Crystal & Symmetry & Case & Method & Remark & Activation energy for vacancy-mediated diffusion at equilibrium, referenced to the most stable site [eV] \\
\hline
Re & P63/mmc & dissolved Be & PBEsol on r²SCAN geometries & the same calculation in r2SCAN missed its lab check on differences between solutes & 4.88 \\
hafnium & P63/mmc & Fe solute & optB86b-vdW on r²SCAN geometries & the same calculation in r2SCAN missed its lab check on differences between solutes & 2.93 \\
Rh & Fm-3m & dissolved Sb & PBEsol on r²SCAN geometries & the same calculation in r2SCAN missed its lab check on differences between solutes & 3.76 \\
zirconium & P63/mmc & Ge solute & RPBE on r²SCAN geometries & the same calculation in r2SCAN missed its lab check on differences between solutes & 2.83 \\